{"compound": "AlH(CH₃)₂ on RuAl(100), Al termination, precovered with 2.5 (EtCp) per nm²", "system": "simulation cell of 1.61 nm² in the surface plane", "method": "rev-vdW-DF2", "remark": "the layer rearranges into a higher form than its reference, and a lower one may exist; the search may have missed a lower arrangement of the layer", "shortest Al(adsorbate)–Al(surface) bond length [Å]": 2.60, "minimum bond length from adsorbed-species aluminum to surface ruthenium [Å]": 2.63, "minimum bond length from adsorbed-species carbon to surface aluminum [Å]": 2.36, "minimum bond length from adsorbed-species hydrogen to surface aluminum [Å]": 1.74, "longest Al–C bond in the adsorbed species [Å]": 2.11, "adsorbate Al–H bond length [Å]": 1.75}